Computed values

## 3-layer stack of BN in Ab Ca Ab stacking, site letters run upward through the stack, cations lowercase and anions uppercase
DFT (LDA) results
remark: not checked against measurements; the LDA lacks long-range dispersion
E_b per interface: 10.33 meV/Å²